compound & space group & theory & result \\
\hline
CsBr2F11 & I4/mcm & r2SCAN shifted to the HSE06 gap & ordinary index no at 589 nm (E ⊥ c) 1.63; index of refraction along c at a wavelength of 589 nm 1.59 \\
Cs2VBr2Cl4 & I4/mmm & r2SCAN+U+rVV10 shifted to the HSE06 gap & ordinary index no at 589 nm (E ⊥ c) 2.06; index of refraction along c at a wavelength of 589 nm 2.18 \\
Li1 Na3 O5 W1 & P-1 & r2SCAN shifted to the HSE06 gap & principal refractive index at 589 nm (axis inclined 18° to c) 1.87; refractive index for 589 nm light polarised at an angle of 29° to the a-axis 1.89; refractive index at 589 nm for light polarized at 38° to b 1.97 \\
Ca3 Co1 O6 & C2 & r2SCAN+U shifted to the HSE06 gap & index of refraction at 589 nm almost perpendicular to the ab-plane 2.75; n (E ∥ b, λ = 589 nm) 4.00; refractive index for 589 nm light polarised at an angle of 3° to the a-axis 4.28 \\
F3 In1 K1 & C2/m & r2SCAN shifted to the HSE06 gap & refractive index for 589 nm light polarised at an angle of 23° to the a-axis 1.56; n (E ∥ b, λ = 589 nm) 1.58; principal refractive index at 589 nm (axis inclined 29° to c) 1.66 \\
Ag2 F8 Hf1 Rb1 & C2/m & r2SCAN shifted to the HSE06 gap & index of refraction along c at a wavelength of 589 nm 1.16; n (E ∥ b, λ = 589 nm) 1.45; index of refraction for 589 nm light polarized perpendicular to the bc-plane 1.52 \\
Br1 Cs2 I5 U1 & Cm & r2SCAN+U shifted to the HSE06 gap & index of refraction for 589 nm light polarized perpendicular to the bc-plane 1.95; index of refraction along c at a wavelength of 589 nm 1.97; n (E ∥ b, λ = 589 nm) 1.97 \\
Cd2 Cl9 Cs3 Pb1 & P-3m1 & r2SCAN+rVV10 shifted to the HSE06 gap & ordinary index no at 589 nm (E ⊥ c) 1.88; index of refraction along c at a wavelength of 589 nm 1.89 \\